Calculated properties

## hexagonal La6Pt4NiAuIn6 in P-62m
v2-sregTM results
density of electronic states g(E) within roughly 0.4 eV on either side of the Fermi level: 0.655 states/eV per atom

## VPd14Ga in P4/mmm, neutral Pd vacancy (site 1 of 5), 32-atom cell
DFT (PBEsol) results
density of electronic states g(E) within roughly 0.4 eV on either side of the Fermi level: 1.127 states/eV per atom

## tetragonal PtCu3 in I4/mmm
optB88-vdW results
density of electronic states g(E) within roughly 0.4 eV on either side of the Fermi level: 0.347 states/eV per atom

## tetragonal Mn2B in I4/mcm, cobalt on the manganese site, 1 out of 16
OFR2 results
remark: doubtful
density of electronic states g(E) within roughly 0.4 eV on either side of the Fermi level: 0.760 states/eV per atom
spin polarization near E_F: 9.54 %
total spin magnetic moment of the cell: 0.608 μ_B
max. atomic spin moment m_s: 1.858 μ_B